(30-32) hexagonal Pd$_2$Ge surface [P-62m] by RPBE => work function 4.48 eV
(110) ReNb$_8$ surface [I4/mmm] by DFT (r2SCAN) => work function 4.58 eV
(101) AlPt$_2$CaSi surface [P4/nmm] by DFT (r2SCAN) => work function 3.36 eV
TiTaN [P2/m], (111) surface by DFT (r2SCAN) => work function 4.10 eV
(131) Ti$_5$ZrN$_6$ surface [C2/m] by DFT (r2SCAN) => work function 2.59 eV
(114) Al$_2$Pd$_5$U surface [I4/mmm] by DFT (r2SCAN) => work function 4.22 eV
TaGe$_2$ (tantalum digermanide) [Pnma], (102) surface plane by DFT (r2SCAN) => work function 4.54 eV
BaSi$_2$ (barium disilicide) [I4$_1$/amd], (112) surface plane by DFT (r2SCAN) => work function 3.10 eV
(201) Sc$_4$Se$_5$S surface [C2/m] by r2SCAN+rVV10 => work function 6.14 eV
(10-13) Zr$_9$O$_2$N$_4$ surface [P-3c1] by DFT-PBEsol => work function 2.91 eV
KAg2Te2 [I4/mmm], (103) surface by r2SCAN+rVV10 => work function 4.92 eV
Mg4In2N [I41/amd], (112) surface by DFT (r2SCAN) => work function 3.55 eV